Calculated properties

BaCoF₆ (barium cobalt fluoride) in R3̄m, no. 166, (112̄0) facet, slab thickness = 3.6 Å / r2SCAN+SOC / specific surface energy: 0.3 J/m2
AuGa5Te8 in P-42m, neutral Te vacancy (next to 3 Ga), 28-atom cell / PBEsol / average outward displacement of the defect's nearest neighbors: -0.685 Å / maximum displacement of a host atom from its unrelaxed position: 1.206 Å
Pt-Ag compound Pt₇Ag₂ in P3̄1m, no. 162, (0001) facet, slab thickness = 6.9 Å / SCAN+rVV10 (remark: doubtful) / density of states within about 0.2 eV of the Fermi energy: 1.335 states/eV per atom
Hf2PtS4Se2 in P3m1, neutral Se-on-S antisite (site 1 of 4), 36-atom cell, from the pure elements / optB88-vdW (remark: doubtful: it includes the strain energy of another functional's geometry) / formation energy E_f: 0.7 eV
PtGeTe in P213, (001) surface, 12.5 Å film / HSE06 / computed energy band gap: 0.2 eV
Rh2CuAl in Fm-3m, (110) surface, 10.4 Å film / WC (remark: doubtful: it includes the strain energy of another functional's geometry) / specific surface energy: 2.1 J/m2
Sr₃Al₂MoO₉ (strontium aluminum molybdenum oxide) in P3̄m1, no. 164, oxygen-site nitrogen (N_O) (next to 1 Al and 1 Mo), 3.7% N doping / HSE06 / computed largest gap near EF: 2.429 eV / computed ε(lowest unoccupied) − ε(highest occupied): 0.000 eV / total spin moment per cell: 1 μB / maximum site-projected spin moment: 0.125 μB
Mn-Pd-Al compound MnPdAl₂ in P4/mmm, no. 123 / vdW-DF-C09 / computed energy band gap: 0.0 eV
Tl₂HgSe₂ (thallium mercury selenide) in Pbam, no. 55, (010) facet, slab thickness = 17.1 Å / PBEsol / CBM depth below vacuum: 4.7 eV
Sc2InS4 in I41/amd / HISS / density of states within about 0.4 eV of the Fermi energy: 0.272 states/eV per atom
Sc3Ru2Ni in P4/mmm, Zn substituting for Ni, 1 in 4 / PBEsol / substitution energy E_sub: 0.3 eV
Ta-Nb-W-Mo compound TaNbWMo in P4mm, no. 99, (110) facet, slab thickness = 11.3 Å / vdW-DF-C09 / density of states within about 0.2 eV of the Fermi energy: 0.815 states/eV per atom
CaCuO2 in P4/mmm, Sn substituting for Cu, 1 in 8 / r2SCAN / a: 3.902 Å / c: 3.147 Å / average distance from the dopant site to its 4 nearest neighbors: 2.006 Å / relative variation of the volume per atom: 3.073 %
Cd₅B₃O₉F in Cm, no. 8, neutral cadmium-site vacancy (V_Cd) (next to 6 O), 36-atom cell, μi = μi(pure element) / optB88-vdW (remark: doubtful: it includes the strain energy of another functional's geometry) / formation energy E_f: 4.6 eV
Mn-Fe-Ni compound MnFeNi₁₄ in P4/mmm, no. 123, neutral nickel-site vacancy (V_Ni) (site 5 of 5), supercell size: 32 atoms / PBEsol / density of states within about 0.4 eV of the Fermi energy: 1.333 states/eV per atom / spin polarization near EF: -43.86 % / total spin moment per cell: 28.39 μB / maximum site-projected spin moment: 3.186 μB
Mg-Ga-Sn compound Mg₉GaSn₂ in P4/mmm, no. 123, tin-site zinc (Zn_Sn), 1-in-8 replacement / r2SCAN / a: 4.393 Å / c: 13.24 Å / average distance from the dopant site to its 12 nearest neighbors: 3.083 Å / relative variation of the volume per atom: -0.709 %
PaO2 in Fm-3m, (311) surface, 8.1 Å film / r2SCAN / average nearest-neighbor distance ⟨dNN⟩: 2.213 Å / film thickness (nucleus to nucleus): 6.961 Å / shortest nearest-neighbor distance: 2.065 Å
Ti₄ZnGe₇ (titanium zinc germanide) in I4̄m2, no. 119, germanium-site silicon (Si_Ge) (site 3 of 5), 3.57% Si doping / HSE06 / density of states within about 0.4 eV of the Fermi energy: 0.318 states/eV per atom
HfSi₂ (hafnium silicide) in P2₁/m, no. 11 / r2SCAN / elastic-constant Debye temperature TD: 456.3 K
Ba2Ni3PdP8 in P-4m2 / OFR2 (remark: doubtful: it includes the strain energy of another functional's geometry) / E_f: -0.7 eV per atom
YMn₂Si (yttrium manganese silicide) in R3m, no. 160, (112̄0) facet, slab thickness = 7.7 Å / MACE-MPA-0 (machine-learned potential) / specific surface energy: 1.7 J/m2
Pt-Al compound PtAl₃ in Cmcm, no. 63, neutral aluminum-site vacancy (V_Al) (3-fold site), supercell size: 32 atoms / HSE06 / density of states within about 0.4 eV of the Fermi energy: 0.274 states/eV per atom
Ag-Sn-Bi compound Ag₄SnBi in F4̄3m, no. 216, bismuth-site antimony (Sb_Bi), 1-in-4 replacement / r2SCAN+SOC / density of states within about 0.4 eV of the Fermi energy: 0.339 states/eV per atom
Ca₂MgO₃ (calcium magnesium oxide) in Immm, no. 71, (001) facet, slab thickness = 9.8 Å / HSE03 (remark: doubtful: it includes the strain energy of another functional's geometry) / specific surface energy: 1.5 J/m2